crystal	space group	system	functional	remark	result
Sn2Pb2ZnTe5	Cm, No. 8	-	PET-OMAD-S (machine-learned potential)	-	volume 32 Å³ per atom
VZr2N2(100)	C2/m, No. 12	9.0 Å film	r2SCAN	doubtful: differences from other cells or methods may come from unequal k-meshes, smearings or other settings	largest spin moment on one atom 1.839 μB
Al2AsSb	Pmc2_1, No. 26	neutral arsenic vacancy defect (Vac(As)), 64-atom cell, from the pure elements	rMS-RPBEl	doubtful: it includes the strain energy of another functional's geometry	formation energy 3.7 eV
Cs2Cd2OSe2	P-1	-	HSE06	-	volume 30 Å³ per atom
CdSbI	P21/m	sheet, 2 layers	HISS+SOC	-	ionization energy 5.7 eV
Mg3Ca(10-11)	P6_3/mmc, No. 194	15.7 Å film	MS-PBEl	-	work function 3.4 eV
Ag3MnS4	I-42m, No. 121	-	HSE12s	-	theoretical band gap 0.0 eV
Al4In3MgSr2	P-4m2, No. 115	gallium dopant on an aluminum site (Ga(Al)) (site 1 of 3), 1 in 16	HSEsol	-	density of states within about 0.4 eV of the Fermi level 0.218 states/eV per atom
Ga3InSe4	Cm, No. 8	-	r2SCAN+D4	-	theoretical band gap 1.3 eV
CoFe3	I4/mmm, No. 139	neutral oxygen in an interstitial position (O(i)), 32-atom cell, Fe-rich	vdW-DF2	doubtful: it includes the strain energy of another functional's geometry	formation energy 1.2 eV
HgBe3Te3S	R3m, No. 160	-	HSE06	-	electron effective mass 0.17 electron masses
MnNaRb2O4	P2_1/m, No. 11	sulfur dopant on an oxygen site (S(O)) (site 1 of 3), 1 in 16	RS-DDH	-	theoretical widest gap near the Fermi level 4.366 eV; theoretical gap between filled and empty levels 4.366 eV; net spin moment of the cell 8 μB; largest spin moment on one atom 1.685 μB
NbSc2B6	P6/mmm, No. 191	neutral scandium vacancy defect (Vac(Sc)), 27-atom cell	TPSS	-	density of states within about 0.4 eV of the Fermi level 0.206 states/eV per atom
CuRh3	I4/mmm, No. 139	-	r2SCAN	-	formation energy 0.1 eV per atom
Zn3Hf3N	Fd-3m, No. 227	indium dopant on a hafnium site (In(Hf)), 1 in 12	r2SCAN+SOC	-	density of states within about 0.4 eV of the Fermi level 0.514 states/eV per atom
Co3Fe3Cr2Mn3Si5	R3m, No. 160	-	OFR2	doubtful	density of states within about 0.4 eV of the Fermi level 0.517 states/eV per atom; spin polarisation near the Fermi level 75.83 %; largest spin moment on one atom 2.618 μB
Ga3NPAs	P3m1, No. 156	neutral interstitial arsenic (As(i)), 36-atom cell	r2SCAN+D3(BJ)	-	theoretical widest gap near the Fermi level 0.349 eV; theoretical gap between filled and empty levels 0.000 eV
Ti5Sb(010)	Cmmm, No. 65	19.5 Å film	r2SCAN	-	density of states within about 0.2 eV of the Fermi level 1.286 states/eV per atom
Mo7W	R-3m, No. 166	niobium dopant on a molybdenum site (Nb(Mo)) (site 1 of 3), 1 in 28	AM05	doubtful: it includes the strain energy of another functional's geometry	substitution energy -0.4 eV
AgCuPd4Sc6	I4/mmm, No. 139	-	TM	doubtful: it includes the strain energy of another functional's geometry	energy of mixing from Sc3Pd2Cu and Sc3Pd2Ag in the P4/mmm structure 6.952 meV/atom
BiScO4	P2/c, No. 13	-	MACE-MPA-0+D3(BJ) (machine-learned potential)	without LO-TO splitting	highest zone-center phonon 613 cm⁻¹
Si2SSe3	Cm	I substituting for Se (site 1 of 3), 1 in 24	vdW-DF-cx	-	theoretical widest gap near the Fermi level 1.583 eV; theoretical gap between filled and empty levels 0.206 eV
VP2O7	P1, No. 1	neutral antisite vanadium on the phosphorus sublattice, 40-atom cell	HSE06	-	theoretical widest gap near the Fermi level 2.981 eV; theoretical gap between filled and empty levels 2.981 eV; net spin moment of the cell 4 μB; largest spin moment on one atom 0.778 μB
Al2HfMg	P4/mmm, No. 123	neutral aluminum vacancy defect (Vac(Al)), 32-atom cell	r2SCAN	-	mean outward shift of the defect site's first shell of neighbours -0.012 Å; largest shift of a host atom 0.130 Å
VFrTe2	C2/c, No. 15	-	r2SCAN	-	lattice constant a 8.362 Å; lattice constant b 13.92 Å; lattice constant c 6.425 Å; density 5.108 g/cm³; mean distance to the nearest neighbour 2.966 Å; β of the conventional cell 113.0 °
Cs2PdTeO6	P-3m1	(11-20) surface, 6.4 Å film	r2SCAN	-	theoretical band gap 2.4 eV
V2Zr3C5	C2/m, No. 12	-	r2SCAN	-	density of states within about 0.4 eV of the Fermi level 0.392 states/eV per atom
Ba4SeTe3	Cmmm	P substituting for Se, 1 in 4	optB86b-vdW	-	net spin moment of the cell 0.999 μB; largest spin moment on one atom 0.268 μB
Na2YbCdSb2	Pmc21	In substituting for Cd, 1 in 4	PBEsol	-	lattice constant a 4.642 Å; lattice constant b 9.214 Å; mean distance from the doped site to its 4 nearest neighbours 2.944 Å; change in volume per atom 0.539 %
tellurium trioxide	R-3c, No. 167	tin dopant on a tellurium site (Sn(Te)), 1 in 8	PBEsol	-	substitution energy 1.5 eV
YFe4P12	Im-3	Se substituting for P, 4.17% Se	LDA	-	density of states within about 0.4 eV of the Fermi level 0.499 states/eV per atom
CoCr8	I4/mmm, No. 139	-	PBEsol	-	lattice constant a 8.420 Å; lattice constant c 2.819 Å